Computed values

At the HSE06-D3(BJ)//r²SCAN+rVV10 level, the etch step (*NH)2(*O)Si(OH) + HF(g) → (*NH)2(*O)SiF + H2O(g) (HF replacing OH) on amorphous Si2N2O with 1.7 × 10¹⁴ NH2/cm², 3.4 × 10¹⁴ OH/cm² and 3.4 × 10¹⁴ NH/cm² (fourfold-coordinated Si, initially 1.62/1.66 Å from its O neighbors and 1.70/1.73 Å from its N neighbors, 1.62 Å bond dissociates, 1.18 nm² simulation cell) (remark: r2SCAN+rVV10 missed its lab check on barriers; its edge-sharing tetrahedra may be unusually reactive; one patch of a glass that a learned potential made; one site of one small amorphous model; the surface is metastable, as it has a lower form) shows an intrinsic activation barrier (referenced to the adsorbed reactants) of 1.35 eV, a barrier height relative to the separated reactants of 0.77 eV and a reverse barrier height measured from the adsorbed product state of 1.42 eV. According to r²SCAN on r²SCAN+rVV10 geometries, the reaction Ti-O + H2O → Ti-OH + H-O of one molecule with one Ti-O bond in glassy TiSi2O6 (scission of one typical 1.81 Å bond, first shell of attacked Ti: 4 O, of departing O: 1 Si + 1 Ti, O-centered angle involving this bond 155°) (remark: barely checked against measurements; a learned potential made the glass; other bonds change too; probably about 0.2 eV too low, to judge by coupled cluster on molecules; the search is unsure in glasses with a metal; the attacked bond doesn't fully break) has a barrier to reaction from the molecule's energetically most favourable state beside the bond of 0.80 eV.